First-principles data

According to r2SCAN+rVV10, the reaction Ga-O + HF → Ga-F + H-O of one molecule with one Ga-O bond in amorphous InGaZnO4 (at one 1.84 Å bond picked as typical, with the attacked Ga bonded to 4 O, and the leaving O to 2 Ga and 2 In at angles of 104°, 121° and 135° to the bond) (remark: a learned potential made the glass; other bonds change too; the molecule falls apart with no barrier; the attacked bond doesn't fully break) has a ZPVE contribution to the reaction energy ΔE_r (w.r.t. the gas-phase reactant and guest-free glass) of 0.11 eV.